First-principles data

Calculations on CuScSe2 [P3m1] with optB86b-vdW yield a theoretical widest gap in the density of states around E_F of 0.616 eV and a theoretical E_LUMO − E_HOMO of 0.616 eV.
Calculations on the (100) surface of SrMgZn2F8 [Cmmm] (10.1 Å film) with r²SCAN+D3(BJ) yield a surface energy σ of 0.80 J/m^2.